ordered ZrSe1.5Te0.5, neutral Se_Te in a sheet, calculated in a cell of 36 atoms | r²SCAN | distance between the outermost atomic planes: 3.419 Å | average outward breathing displacement of the defect's nearest neighbours: -0.024 Å | max. displacement of host atoms: 0.040 Å
TiSn4S5Se5, neutral Se vacancy (site 1 of 5) in a sheet, 30-atom cell | HSE | distance between the outermost atomic planes: 3.714 Å | average outward breathing displacement of the defect's nearest neighbours: 0.180 Å | max. displacement of host atoms: 0.557 Å
HfZrTaSe6, neutral V_Hf in a sheet, calculated in a cell of 36 atoms | r²SCAN | distance between the outermost atomic planes: 3.162 Å | average outward breathing displacement of the defect's nearest neighbours: 0.035 Å | max. displacement of host atoms: 0.193 Å
ordered WSe1.5Te0.5, S_Se (site 1 of 3) in a sheet, dopant: S, 8.33% | HSE | distance between the outermost atomic planes: 3.743 Å | average of the 3 shortest interatomic distances from the doping site: 2.385 Å | relative change in area per atom: -0.241 %